Simulation summary

| Crystal | Symmetry | Case | Functional | Remark | Result |
|---|---|---|---|---|---|
| Co3RuSi8 | Pm-3m | - | PBE | - | DOS near EF (about ±0.4 eV) 0.403 states/eV per atom |
| 312 MAX phase Ti3C2Ge | - | B_C defect, 25% B doping | LDA | doubtful: the average over energy may be far from the value at the Fermi level itself, and can even change the other way | DOS near EF (about ±0.4 eV) 0.372 states/eV per atom |
| ZrTaC2 | P4/mmm | neutral C vacancy (next to 4 Ta and 2 Zr), under -1.6% of biaxial strain in the (001) plane, 32-atom cell | PBE | doubtful | DOS near EF (about ±0.4 eV) 0.254 states/eV per atom |
| monoclinic In2 Ni3 Sb2 | Cm | Co_Ni defect (next to 3 In, 2 Ni and 3 Sb), 16.7% Co doping | r2SCAN | - | DOS near EF (about ±0.4 eV) 0.519 states/eV per atom |
| hexagonal Al1 Zr1 | P-6m2 | - | r2SCAN | - | DOS near EF (about ±0.4 eV) 0.959 states/eV per atom |
| orthorhombic Mo1 Nb1 Pd2 Si2 | Pmn2_1 | - | vdW-DF-C09 | - | DOS near EF (about ±0.4 eV) 0.575 states/eV per atom |
| hexagonal Pb1 S2 Ta1 | P6_3/mmc | Ta_i^0 defect, 32 atoms per supercell | PBEsol | - | DOS near EF (about ±0.4 eV) 0.330 states/eV per atom |
| Li2CdPb | Fm-3m | In substituting for Cd, 1 in 8 | PBE | doubtful | DOS near EF (about ±0.4 eV) 0.272 states/eV per atom |
| trigonal Ge1 Si3 Sn2 | P3m1 | Vac_Ge^0 defect, 24 atoms per supercell | PBE | doubtful | DOS near EF (about ±0.4 eV) 0.295 states/eV per atom |
| Ti6SeS5 | P-6m2 | neutral N interstitial, 36-atom cell | GFN1-xTB (tight binding) | - | DOS near EF (about ±0.4 eV) 2.772 states/eV per atom |
| rock-salt NbN | - | - | WC | - | DOS near EF (about ±0.4 eV) 0.444 states/eV per atom |
| Ti2GaC MAX phase | - | - | revTPSS | - | DOS near EF (about ±0.4 eV) 0.367 states/eV per atom |
| hexagonal Ba1 Sn5 | P6/mmm | Sr_Ba defect, 25% Sr doping | r2SCAN | doubtful | DOS near EF (about ±0.4 eV) 0.467 states/eV per atom |
| monoclinic Ni3 Pt1 Si4 Ti4 | Pm | Vac_Si^0 defect (site 1 of 4), 24 atoms per supercell | r2SCAN+rVV10 | - | DOS near EF (about ±0.4 eV) 0.617 states/eV per atom |
| Co2FeSi | Fm-3m | neutral Fe-on-Co antisite, 32-atom cell | PBE | doubtful | DOS near EF (about ±0.4 eV) 0.660 states/eV per atom; spin polarisation of the electronic states near the Fermi level -38.55 % |
| HfTiSi4 | Amm2 | Ga substituting for Si (site 3 of 4), 12.5% Ga | PBEsol | - | DOS near EF (about ±0.4 eV) 0.248 states/eV per atom |
| rhombohedral C2 Si1 W1 | R3m | vanadium at the W position, 1-in-7 replacement | AM05 | - | DOS near EF (about ±0.4 eV) 0.403 states/eV per atom |
| AlB2-type YB2 | - | S_B defect, 1-in-16 replacement | PW91 | - | DOS near EF (about ±0.4 eV) 0.286 states/eV per atom |
| tetragonal Cu2 Se2 Tl1 | I4/mmm | - | PBE | - | DOS near EF (about ±0.4 eV) 0.489 states/eV per atom |
| NbWS2Te2 | - | sheet | PBE | doubtful | DOS near EF (about ±0.4 eV) 0.491 states/eV per atom |
| Ag | - | - | LDA | - | DOS near EF (about ±0.4 eV) 0.293 states/eV per atom |
| rhombohedral C1 Cd1 Si1 Te1 | R3m | In_Cd defect, 1-in-7 replacement | r2SCAN | - | DOS near EF (about ±0.4 eV) 0.177 states/eV per atom |
| trigonal ordered Ta1.5Nb1.5CB2 | P-3m1 | O_C defect, 1-in-6 replacement | r2SCAN | - | DOS near EF (about ±0.4 eV) 0.252 states/eV per atom |
| orthorhombic Al8 Cd1 Cu3 | Cmmm | Au_Cu defect (site 2 of 2), 1-in-6 replacement | RPBE | - | DOS near EF (about ±0.4 eV) 0.267 states/eV per atom |